- orthorhombic Sr2BiGeSe5 in Cmc21: r2SCAN+rVV10 states at the Fermi level 0.046 per eV per atom
- cubic Fe7Pt in Im-3m: r2SCAN interband ε2 (0.5 eV) 67, interband ε2 (0.75 eV) 38, interband ε2 (1 eV) 25, interband ε2 (1.25 eV) 27, interband ε2 (1.5 eV) 22, interband ε2 (2 eV) 20
- monoclinic C11H17N5O5 in C2: r2SCAN+rVV10 mean Bader charge (C) 0.67 e, mean Bader charge (H) 0.24 e, mean Bader charge (O) -1.17 e, mean Bader charge (N) -1.12 e
- hexagonal GdBr2F in P63/mmc: r2SCAN+rVV10 shifted to the HSE06 gap refractive index at long wavelengths 1.89, electronic permittivity 3.57, refractive index at 589 nm 1.92, birefringence at long wavelengths 0.006, birefringence at 589 nm 0.006, Abbe number 36